Calculated properties

At the r2SCAN+D4 level, CuHg$_2$AlS$_4$ (I$\bar{4}$) shows a ΔE$_f$ of -0.65 eV/atom.
According to DFT (r2SCAN), Na$_2$LaO$_6$I (R$\bar{3}$) (under biaxial strain of -1% in the (11$\bar{2}$0) plane) has a lowest zone-center optical phonon frequency (negative if imaginary) of 115.5 cm-1, an ε$_∞$ (isotropic average) of 3.395 and a direction-averaged n(0) of 1.843.
At the hybrid DFT (HSE06) level, Ta$_2$Nb$_2$CN (P3m1) (under biaxial strain of -2% in the (0001) plane) shows a cell volume per atom of 13.2 A^3/atom.
At the MACE-MPA-0+D3(BJ) (machine-learned potential) level, Au$_2$SnGeBr$_6$ (R$\bar{3}$) shows a lowest zone-center optical phonon frequency (negative if imaginary) of 17.80 cm-1.
According to DFT (PBEsol), TaV$_5$C$_3$ (R3) (using the TaNb$_5$C$_3$ cell parameters) (remark: doubtful) has an ab-plane electron-phonon resistivity at 300 K of 156.2 μΩ-cm, a phonon-limited resistivity along the c axis at 300 K of 178.9 μΩ-cm, an electron-phonon coupling strength λ of 0.645 and an average distance an electron travels between collisions at 300 K of 1.589 nm.
According to DFT (r2SCAN), LiFeF$_4$ (I$\bar{4}$) has a ΔE$_f$ of -2.66 eV/atom.
At the DFT (PBEsol) level, RbCsPtC2 (P3m1) shows an electron band mass of 0.32 m₀.
According to DFT (r2SCAN), Ag$_5$Al (P4/mmm) (-1.5% uniaxial strain parallel to [100]) has a lowest zone-center optical phonon frequency (negative if imaginary) of 54.71 cm-1.
At the DFT (PBEsol) level, Hf$_2$InC (R3m) shows a DOS near E$_F$ (about ±0.2 eV) of 0.246 states/eV per atom, a mean magnitude of the group velocity on the Fermi surface of 6.191 10⁵ m/s, a directionally averaged bare plasma frequency of 3.910 eV, an ab-plane unscreened plasma frequency of 4.672 eV, a Drude plasma energy ħω_p along the c axis of 1.488 eV and a bulk resistivity × MFP, directional mean of 22.14 10⁻¹⁶ Ω m².
At the DFT (r2SCAN) level, MoPt2-type VNi$_2$ shows a DOS near E$_F$ (about ±0.2 eV) of 0.816 states/eV per atom and a mean magnitude of the group velocity on the Fermi surface of 3.641 10⁵ m/s.
At the DFT (r2SCAN) level, Zr$_3$Ir$_2$AgAl$_3$ (P$\bar{6}$2m) shows a density of 8.819 g/cm3, an average nearest-neighbor distance ⟨d$_{NN}$⟩ of 2.707 Å, a unit-cell edge length a of 7.325 Å, a unit-cell parameter c of 3.432 Å and a ⟨d⟩ from the Ag site to its 6 NNs of 2.636 Å.
According to DFT (PBEsol), LaScNiCu (Amm2) (remark: without LO-TO splitting) has a highest-frequency Γ mode without LO–TO splitting of 198 cm-1.
According to r2SCAN+D3(BJ)-ATM, In$_4$N$_3$P (P$\bar{4}$3m) has a cell volume per atom of 17.7 A^3/atom.
At the r2SCAN+rVV10 level, ordered Ba$_{0.5}$Sr$_{0.5}$Ag$_2$ (Immm) shows a cell volume per atom of 27.5 A^3/atom.
According to PET-OMAD-S (machine-learned potential), Hf$_2$Si (I4/mcm) (+2.4% biaxial strain parallel to (001), zero out-of-plane strain) has a strain energy E$_s$ of 18.79 meV per atom and a mean in-plane stress σ$_∥$ (positive = tensile) of 6.562 GPa.
At the DFT (PBEsol) level, Na$_3$AsS$_4$ (I$\bar{4}$3m) (remark: without LO-TO splitting) shows a highest-frequency Γ mode without LO–TO splitting of 393 cm-1.